Simulation summary

Mg<sub>2</sub>SeTe in R-3m, uniaxial strain ∥ [1-100]: +0.5% by HSE06 (remark: without LO-TO splitting) → highest phonon wavenumber at q = 0 (without LO–TO splitting) 307 1/cm
intermetallic ZnNbCu<sub>4</sub> in F-43m, in the MgNbCu<sub>4</sub> lattice by PBEsol (remark: without LO-TO splitting) → highest phonon wavenumber at q = 0 (without LO–TO splitting) 345 1/cm
PN<sub>2</sub>Cl<sub>5</sub> in P1 by PET-MAD-S 1.6+D3(BJ) (machine-learned potential) (remark: without LO-TO splitting) → highest phonon wavenumber at q = 0 (without LO–TO splitting) 2441 1/cm
ZrNa<sub>2</sub>Cs<sub>2</sub>S<sub>3</sub>Se in P1 by r2SCAN (remark: without LO-TO splitting) → highest phonon wavenumber at q = 0 (without LO–TO splitting) 383 1/cm